Calculated properties

Chromium on the silicon sublattice at the Si core of a basal 30° Shockley partial in SiC in P63mc, no. 186 (4H polytype, Burgers vector 1/3⟨1-100⟩, line along ⟨11-20⟩, glide plane (0001), core structure: glide set, with its core atoms paired along the line, one defect per 12.3 Å of line) was studied in DFT (r2SCAN) (remark: this method missed its lab check in Si), where its segregation energy to the dislocation with E_F at VBM + 0.44 eV, sign chosen so that positive means attraction equals 0.48 eV and its segregation energy to the dislocation with E_F at VBM + 2.44 eV, sign chosen so that positive means attraction equals 0.91 eV.
Within hybrid DFT (HSE06), interstitial H near the interfaces of the Si(001)/SiO2/HfO2 stack (2.0 Å into the amorphous HfO2 from interface 3, the second interface of SiO2 with HfO2, bonded to 1 O at charge +1, bonded to 2 Hf at charge -1) (remark: one site in one model; its depth differs with its charge; this method missed its lab check; includes rebonding) is found to have a configuration coordinate displacement ΔQ for the +1/-1 transition of 12.6 amu^½ Å.
A Cl atom (bonded to Si; Cl-Si 2.16 Å) of intact adsorbed Si2Cl6 on pristine (001) facet of m-HfO2 (coverage 0.95 per nm²) was studied in HSE06 ΔSCF on r²SCAN+rVV10 geometries (remark: not checked against measurements; the surface is metastable, as it has a lower form; at best metastable, as a reacted form is lower), where its Cl 2p3/2 core-electron binding energy shift (ΔCEBE) relative to Cl bound to Si in an isolated Si2Cl6 molecule equals -2.99 eV.
a free-standing (101) slab of tetragonal (P42/nmc) Hf0.5Zr0.5O2 with 6 cation layers (indexed on a 3.6 × 3.6 × 5.2 Å cell, Hf and Zr in alternate planes, bare, doped with 1 Ba for Hf and 1 O vacancy per 45 Å² cell, dopants in the second cation layer) was studied in r²SCAN+rVV10 (remark: not checked against measurements; the doped film is only metastable), where its Ba incorporation energy per Ba (rock-salt BaO in, monoclinic HfO2 out) equals 0.075 eV per Ba and its change in E_vac(dopant side) − E_vac(far side) due to doping equals -0.65 eV.